DFT results

crystal	symmetry	case	theory	remark	result
hafnium germanate	No. 15	sodium replacing hafnium ($\mathrm{Na_{Hf}}$), 1 in every 4 substituted	DFT (PBEsol)	doubtful: it relaxed to a cell whose proportions differ from the given one's by over 8%	calculated widest gap near the Fermi level 3.328 eV; calculated gap between filled and empty levels 0.000 eV
Y$_{7}$LuAsP$_{3}$Te$_{4}$	No. 12	long dopant–dopant distance	optB88-vdW	-	density of states within about 0.4 eV of the Fermi level 0.368 states/eV per atom
Ti$_{2}$Mo$_{3}$Si$_{4}$	No. 14	germanium replacing silicon ($\mathrm{Ge_{Si}}$) (next to 4 Mo, 1 Si and 4 Ti), 1 in every 16 substituted	PET-OMat-S (machine-learned potential)	-	substitution energy 0.5 eV
La$_{8}$Sn$_{5}$P	No. 82	antimony replacing tin ($\mathrm{Sb_{Sn}}$) (site 1 of 2), 1 in every 10 substituted	DFT (r2SCAN)	-	substitution energy -1.0 eV
Ir$_{2}$PtNiAl$_{4}$	No. 99	neutral nickel-on-iridium antisite defect ($\mathrm{Ni_{Ir}}$) (8-fold site), 32-atom supercell, elemental reference states	r2SCAN+rVV10	-	defect formation energy 0.8 eV
ordered Sr$_{0.5}$Ca$_{0.5}$Ag$_{2}$Al$_{2}$	No. 74	-	PET-MAD-S 1.6 (machine-learned potential)	-	volume 21 Å³ per atom
CuC3NH4I	P-1	sheet, 2 layers	DFT (LDA)	-	ionization potential 4.6 eV
ScRhAu$_{2}$	No. 119	-	SG4	-	calculated band gap 0.0 eV
KV$_{5}$S$_{8}$	No. 12	neutral sulfur monovacancy ($\mathrm{v_{S}}$) (site 4 of 4), simulation box of 28 atoms	DFT (PBEsol)	-	density of states within about 0.4 eV of the Fermi level 0.617 states/eV per atom; net spin moment of the cell 0.000 μB; largest spin moment on one atom 0.000 μB
Ir$_{7}$Ga	No. 225	-	hybrid DFT (HSE06)	-	energy of formation -0.1 eV per atom
ordered BaIn$_{2.5}$Al$_{1.5}$	No. 21	-	hybrid DFT (HSE06)	-	density of states within about 0.4 eV of the Fermi level 0.229 states/eV per atom
RbCuO$_{2}$(1 0 0) surface	No. 63	t$_{film}$ = 9.7 Å	HISS	-	ionization potential 5.4 eV
ordered Zr$_{0.8}$Ti$_{0.2}$O	No. 12	-	MACE-MPA-0 (machine-learned potential)	-	shear modulus (Hill average) 58.70 GPa; Young's modulus (Hill average) 156.9 GPa; highest zone-centre vibration of the computed cell 409.0 cm⁻¹; energy of mixing from TiO and ZrO in the C2/m structure 14.77 meV/atom; Poisson's ratio (Hill average) 0.336; longitudinal speed of sound in a polycrystal 6.230 km/s
MnPdNi$_{4}$	No. 99	-	MS-B86bl	-	net moment 1.2 μB per atom
Ti$_{5}$Ga$_{3}$	No. 140	-	DFT (PBEsol)	-	calculated band gap 0.0 eV
Hf$_{2}$TaSe$_{3}$Te$_{3}$	No. 156	neutral selenium-on-tellurium antisite defect ($\mathrm{Se_{Te}}$) (site 3 of 3), 36-atom supercell, elemental reference states	DFT (LDA)	doubtful: it includes the strain energy of another functional's geometry	defect formation energy -0.8 eV
Nb4AlGeC2	P-6m2	(11-20) surface, 6.3 Å film	r2SCAN+D3(BJ)-ATM	-	surface energy 2.7 J/m²
rhombohedral BaTiO3	R3m	Si substituting for Ti, 7.14% Si	hybrid DFT (HSE06)	-	lattice constant a 5.699 Å; lattice constant c 7.003 Å; mean distance from the doped site to its 6 nearest neighbours 2.033 Å; change in volume per atom 1.032 %
CsVSe2	C2/c	(001) surface, 8.0 Å film	DFT (r2SCAN)	-	mean distance to the nearest neighbour 2.697 Å; distance between the film's outermost nuclei 7.307 Å; shortest distance between two atoms 2.253 Å
wurtsalt ZnZrN$_{2}$(11$\bar{2}$0) surface	-	t$_{film}$ = 9.8 Å	r2SCAN+rVV10	-	ionization potential 4.5 eV
ordered CaMg$_{5}$Al$_{0.5}$InGa$_{0.5}$	No. 5	-	DFT (PBEsol)	doubtful	density of states within about 0.4 eV of the Fermi level 0.353 states/eV per atom
YZrN2	P4/mmm	In substituting for Y, 1 in 8	DFT (r2SCAN)	-	substitution energy 4.6 eV
IrCo2Pt	R-3m	-	PET-OMat-S (machine-learned potential)	-	shear modulus (Hill average) 116.0 GPa; Young's modulus (Hill average) 287.7 GPa; elastic constant C11 393.1 GPa; elastic constant C12 113.0 GPa; elastic constant C13 78.65 GPa; elastic constant C33 343.1 GPa
Mo2S3Te	P2/m	sheet, 2 layers	SCAN+rVV10	-	electron affinity 3.7 eV